Computed values

Pca2₁ HfO2 with 6.25% Gd on cation sites, compensated by vacancies on 1.56% of O sites, lattice-matched to the polar phase's (001) plane under +3% biaxial strain, own minimum-energy orientation, cation disorder from a single Hf30Gd2O63 SQS by LDA (remark: not checked against measurements) => shortest edge length of the pseudo-cubic unit cell 4.899 Å, intermediate pseudocubic lattice constant 5.145 Å, longest pseudocubic lattice constant 5.355 Å
m-Hf0.5Zr0.5O2 (-111) slab in vacuum (P21/c, 6 cation layers), alternating Hf/Zr cation planes, unpassivated, 1 Zn_Hf + 1 V_O per 44 Å² surface cell, dopants in the top cation layer by LDA on r²SCAN+rVV10 geometries (remark: not checked against measurements) => Zn solution energy with wurtzite ZnO as source and monoclinic HfO2 as sink 0.399 eV per Zn, vacuum-level offset of the doped film minus that of the undoped film (dopant-side face relative to the opposite face) 0.09 eV
the gas-phase oxidative addition Rh(EtCp) + H2O → RhH(EtCp)(OH) by PW6B95-D3(BJ)//ωB97X-D3(BJ) (remark: the same calculation in ωB97M-V missed its lab check on activation energies) => 298 K activation enthalpy for the triplet channel measured from the separated-reactant asymptote 45.2 kJ mol⁻¹
titanium carbide(210) surface in Fm-3m, bulk cleaved between layers separated by 0.97 Å, 15.5 Å slab with Ti and C in each outermost layer, after relaxation in the 1×1 cell, C lying 0.94 Å inward of the outermost atom by r2SCAN (remark: may depend on the slab's thickness) => vertical shift from the bulk lattice site (positive towards the vacuum) -0.01 Å, in-plane displacement from the bulk position 0.05 Å, partial charge from Bader analysis -1.67 e, d_min(C-Ti) 1.948 Å
gaseous BMe3(thf), name: trimethyl(tetrahydrofuran)boron by ωB97M-V//ωB97X-D3(BJ) => weight of C-centered 2p orbitals in the vertical-ionization hole orbital 56 %, weight of B-centered 2p orbitals in the vertical-ionization hole orbital 13 %, weight of H-centered 1s orbitals in the vertical-ionization hole orbital 13 %, weight of O-centered 2p orbitals in the vertical-ionization hole orbital 11 %, r_rms of the orbital vacated on vertical ionisation 1.9 Å
reaction RuCl2(CO)3* → RuCl2(CO)2* + CO* on Ru/Si-terminated CsCl-type RuSi(110) precovered with 16.5 Ru per nm², lateral cell area: 0.97 nm² by harmonic transition-state theory on r²SCAN+rVV10//rev-vdW-DF2 (remark: the same calculation in rev-vdW-DF2 missed its lab check on clean surfaces' barriers; the program warned about an electronic state; an adsorbed state may be short-lived; it may split as it lands; the surface itself rearranges; may be too fast, as any rise to the separated fragments isn't counted) => log10 kf(200 °C) in s⁻¹ 9.0, log10 kf(300 °C) in s⁻¹ 9.6, log10 kf(400 °C) in s⁻¹ 10.1
Cr(C2H4)(CO)5⁺ → CO⁺ + Cr(C2H4)(CO)4 (gas phase) by ωB97M-V//ωB97X-D3(BJ) (remark: not checked against measurements; far from the other functionals; the double hybrid and the other functionals disagree) => 0 K dissociation energy 8.34 eV
the aqueous cleavage of the Si-O bond of Si(CH3)2-O in the ring Si(CH3)2O(SiH2O) (a cluster model of a low-k organosilicate) by water, 3 further explicit waters, in pure water, associative path by PBE0-D3(BJ)/SMD//B3LYP-D4 (remark: this method missed its lab check) => overall free-energy barrier ΔG‡ (25 °C, largest climb from the reactants or any earlier minimum) 53.3 kJ mol⁻¹, log10 k (Eyring, per bond, k in s⁻¹, 25 °C, pure water) 3.5
Sc segregated to a substitutional site at the Σ5 (210)[001] STGB in fcc Cu, 0 K tensile test normal to the grain boundary with no lateral cell relaxation, one Sc atom for every 0.14 nm² of boundary, 30-site bicrystal model measuring 3.6 Å in its narrowest direction with a boundary every 12 Å by RPBE (remark: not checked against measurements; the boundary with Sc gave way in part first, so it may depend much on the loading steps) => change in ideal tensile strength relative to the clean grain boundary -28.5 %
gas-phase ion-pair formation e⁻ + SePhCl → SePh⁺ + Cl⁻ + e⁻ by r²SCAN-D4//ωB97X-D3(BJ) (remark: not checked against measurements) => reaction threshold energy from thermochemistry at 0 K 7.01 eV
Pt_n (n = 4) on bare rutile-phase TiO2(110), minimum-energy configuration found, non-reacted with the surface by rev-vdW-DF2 (remark: the same calculation in r2SCAN+rVV10 missed its lab check; depends on the slab's thickness) => average adatom–adatom binding energy per atom of the cluster, isolated-adatom reference (positive = attractive) 1.48 eV, energy to remove one atom from the cluster as an isolated adatom 2.05 eV, per-atom energy with the bulk metal as zero 1.90 eV, E_2 + E_2 − EN (adsorbed clusters, N the total number of atoms) 3.28 eV
Al5W in P6322, pair made of N at an interstitial site and an Al vacancy (N_i–V_Al), Al(6g) vacancy by PBEsol (remark: not checked against measurements; probably only metastable against splitting into two defects) => formation energy relative to the most stable N site in the extreme Al-rich limit, where a native defect has zero formation energy 2.10 eV, formation energy relative to the most stable N site in the extreme W-rich limit, where a native defect has zero formation energy 1.61 eV, formation energy above that of the most favorable N site, for chemical potentials at the middle of their allowed range 1.86 eV
amorphous In-Ga-Zn-O (In:Ga:Zn = 2:3:1), In atom (neighbours O at 2.06, 2.17, 2.25 and 2.25 Å; nearest metal Zn at 2.94 Å; 3.85 Å from the defect) with the most spin in its sphere at an O vacancy with one H 6.0 Å away (charge 0; as H on metal; the missing O was bonded to 1 In and 2 Ga; the metals nearest to the vacant site are In at 2.0 Å, Zn at 2.2 Å, Ga at 2.5 Å, Ga at 3.0 Å and In at 3.1 Å) by r2SCAN (remark: a learned potential made the glass; this form is never the stable one in HSE06) => integrated s spin density within the atom's PAW sphere 0.135 electrons, p-orbital spin population in the atom's PAW sphere 0.081 electrons, net spin of d character in the atom's projector augmented-wave sphere 0.009 electrons
amorphous In-Ga-Zn-O (In:Ga:Zn = 1:1:2), O atom (bonded to 2 In and 2 Zn at 1.91 to 2.24 Å), defect-free quenched configuration #7 by LAK on r²SCAN geometries (remark: such values missed their lab check; a learned potential made the glass) => ¹⁷O quadrupole coupling constant (C_Q) -1.82 MHz
GeSe (amorphous), reaction Ge-Ge + NH3 → Ge-NH2 + H-Ge of one molecule with one Ge-Ge bond, at one 2.5 Å bond picked for a low transition state and for a low product, with the attacked Ge bonded to 3 Se and 1 Ge, and the leaving Ge to 4 Ge at angles of 82°, 107° and 112° to the bond, with the molecule beside it, before it reacts by r²SCAN+rVV10 (remark: a learned potential made the glass) => net charge on the attacked Ge by Bader partitioning 0.94 e, Bader charge of the leaving germanium 0.06 e, q_Bader(N of the molecule) -1.28 e, Bader charge q(H) of the transferred atom 0.44 e
subsurface interstitial N under the Si-terminated PtSi(011) surface, axes b < a < c, 1.3 N atoms/nm², most stable site up to 2.37 Å deep by BEEF-vdW on rescaled rev-vdW-DF2 geometries (remark: the same calculation in rev-vdW-DF2 missed its lab check on pure metals; a whole plane shifted sideways, so it may depend on the slab's size; reference state: metastable, as a structure with a displaced host atom lies lower) => energy relative to adsorbed N -0.26 eV
palladium interstitial in amorphous Si3N4, q = -1, midgap Fermi level, mean over the most stable site in each supercell by r2SCAN (remark: not checked against measurements; a learned potential made the glass; the guest binds to a flaw of the glass in some cells; charge or spin leaves the guest in some cells; the glass settled further in some cells) => solution energy relative to bulk Pd 1.68 eV, solution energy (atomic Pd reference) -2.42 eV
interstitial O near the interface of SiO2 on Si0.5Ge0.5(001) strained to Si, 0.8 Å into the Si0.5Ge0.5 from interface 2, bonded to 2 Si at charge 0, bonded to 2 Si at charge -2 by HSE06 (remark: one site in one model; one charge is only metastable; its rebonding leaves an atom further out short of a bond; its depth differs with its charge; this method missed its lab check) => vertical trap level above EV of Si0.5Ge0.5, charge state -1 → -2 0.93 eV, Franck-Condon shift in the final state of the -1 → -2 charge transition 0.09 eV, configuration coordinate displacement ΔQ for the -1/-2 transition 2.0 amu^½ Å
AlN(0001) with 0.75 F per top-layer Al atom, Ga atom (in C2H6Ga; bonded to 2 C, and to 2 F of the surface) of reacted GaMe3 (split into C2H6Ga (on Al and F) and CH3 (on Al)), θ = 1.00 nm⁻² by PBEsol ΔSCF on r²SCAN+rVV10 geometries (remark: its lab check passed, but had no case like this; the slab has an unscreened polarization field; the slab's own field lowers the top's lines by roughly 0.55 eV against the substrate's; its calibration, in a metal, may not carry over; other products may be lower) => Ga 2p3/2 core ionization energy (relative to the vacuum level of the surface with no adsorbate, calibrated using one experimental peak) 1124.27 eV
monoclinic zirconia in P21/c, pair made of a N dopant on an O site and a Si dopant on a Zr site (NO–SiZr), charge +2, spin 1/2, on the O site with 3 Zr at a mean 2.09 Å, about C1 symmetry, nucleus: N with 1 O at 1.36 Å, 1 Si at 1.84 Å and 1 Zr at 2.24 Å, part of the defect and with the most spin by DD-PBE0 on HSE06 geometries => isotropic ¹⁴N hfcc 35.4 MHz, ¹⁴N anisotropic hyperfine constant b (A∥ = a + 2b) 40.3 MHz, local spin population from Voronoi analysis 0.731 electrons
amorphous In-Ga-Zn-O (In:Ga:Zn = 3:1:2), O atom (bonded to 1 In, 1 Ga and 1 Zn; 2.11 Å from the defect) at interstitial H (charge +1; as a hydroxyl; nearest metals Zn at 2.4 Å, Zn at 2.5 Å, Zn at 2.7 Å, Zn at 2.8 Å and Ga at 3.1 Å) by r2SCAN (remark: not checked against measurements; a learned potential made the glass; without the cell's charged background, about 0.2 eV higher per unit of positive charge; with the core hole its sign may differ) => O 1s binding energy shift in the initial-state approximation, relative to the O mean in the pristine film -0.18 eV, O 1s binding energy shift in the initial-state approximation, relative to the same atom without the defect 0.32 eV
an extra Si atom in amorphous Ni50Zr50, relaxed from the largest voids, mean over sites by r2SCAN (remark: a learned potential made the glass) => q_Bader(Si) at the energy minimum -0.95 e, volume assigned to silicon at rest by Bader partitioning of the charge density 17.9 Å3, Si magmom, relaxed site 0 Bohr magnetons, relaxed NN distance around Si 2.25 Å
interstitial H in non-crystalline In-W oxide of metal ratio In:W = 14:1, site average by HISS (remark: a learned potential made the glass; leaves out levels buried in the valence band, so may be too shallow) => occupied H single-particle level referenced to the conduction band edge, charge -1 -2.67 eV
(110) surface of germanium with every outermost atom terminated by a single hydrogen atom, etch step (*Ge)(*GeH)2GeF + HCl(g) → (*GeH)2GeClF + *GeH (HCl breaking the Ge-Ge back bond), 1.36 nm² slab model by HSE06-D3(BJ)//r²SCAN+rVV10 (remark: not checked against measurements) => pre-reaction adsorption energy (negative = favorable) -0.34 eV, reaction energy ΔEr (product relative to isolated reactants) -0.18 eV
zinc-blende GaP in F-43m, W on Ga's site, charge -1, atom: P with 1 W at 2.33 Å and 3 Ga at 2.36 Å, 2.3 Å from the defect by r²SCAN ΔSCF (remark: such values missed their lab check, which had only other elements; one k-point can split like atoms by about 0.3 eV) => P 2p core-electron binding energy shift (ΔCEBE) relative to the pristine lattice -0.51 eV, P 2p initial-state CLS vs. defect-free bulk -0.53 eV, ΔEB(P 2p) due to final-state effects (vs. the pristine host) 0.02 eV
TiSi2O6 (amorphous), reaction Si-O + H2O → Si-OH + H-O of one molecule with one Si-O bond, on average for 3 bonds taken as representative by r²SCAN on r²SCAN+rVV10 geometries (remark: the same calculation in r2SCAN+rVV10 missed its lab check on reaction energies; a learned potential made the glass; the search is unsure in glasses with a metal; at some sites the attacked bond doesn't fully break) => energy of the product minus that of the free molecule plus the empty glass 0.28 eV
underdense amorphous InGaZnO4 of density 5.24 g/cm³, O atom (bonded to 2 In and 2 Ga; to 2 In and 1 Ga without the defect; 3.34 Å from the defect) at interstitial H (charge +1; as a hydroxyl; nearest metals Ga at 2.4 Å, Ga at 2.6 Å, In at 2.8 Å, In at 3.1 Å and Zn at 3.3 Å) by LAK on r²SCAN geometries (remark: such values missed their lab check; a learned potential made the glass; includes a lasting rearrangement of the glass) => ¹⁷O quadrupole coupling constant (C_Q) 2.91 MHz
iridium in Fm-3m, (111) cleavage through a layer of substitutional Ru on Ir sites, ruthenium sheet concentration 3.91/nm², equivalent to 1 in every 4 primitive planar cells, neutral supercell, split at an interlayer distance of 2.22 Å by RPBE on rescaled r²SCAN geometries (remark: not checked against measurements; may be of another magnetic state) => change in rigid work of separation per Ru atom relative to the pure crystal 0.31 eV, σ_max of the rigid traction–separation curve (estimated at the r²SCAN peak position) 38.3 GPa, relative shift of the maximum traction from the pure-crystal value, estimated at the opening of maximum traction in r2SCAN 2.6 %
cyclo[CH(SiCl3)CHCHCHCH] adsorbed on Si/Ti-terminated C54-TiSi2(131) (axes a < b < c) by r²SCAN+rVV10//rev-vdW-DF2 (remark: the same calculation in rev-vdW-DF2 missed its lab check on binding energies; some starts fell apart, so it may be short-lived) => ΔG_ads (harmonic approximation, 200 °C, 10 Pa) -0.47 eV, ΔG_ads (harmonic approximation, 300 °C, 10 Pa) -0.17 eV, ΔG_ads (harmonic approximation, 400 °C, 10 Pa) 0.13 eV
HOAc-aided hydrolytic cleavage of Si-O in SiF3-OSi(OH)3 in water, SiF3-OSi(OH)3 being a cluster model of SiO2, microsolvated by 3 extra waters, 1 mol/L etchant, associative route by r²SCAN-D4/SMD//B3LYP-D4 (remark: this method missed its lab check; the change with temperature is unreliable; a lower path may exist) => log10 of the Eyring rate constant per bond (s⁻¹) at 80 °C and 1 M etchant 6.8
Ni3Si in Pm-3m, Os on Ni's site, rich limits set by the pure elements or spontaneous vacancies, ignoring other compounds by optB86b-vdW on r²SCAN geometries (remark: not checked against measurements) => dissolution energy of Os from bulk Os (Ni-rich) 1.32 eV, dissolution energy of Os from bulk Os (Si-rich) 0.71 eV
(CH3)2NNH2 adsorbed on Ru(0001) precovered with 1.3 hfac per nm², 1.59 nm² cell, hfac: hexafluoroacetylacetonate by rev-vdW-DF2 (remark: this method missed its lab check on clean surfaces; the clean surface's cell may differ in width) => adsorption energy penalty vs. the clean surface (positive = weaker binding) -0.67 eV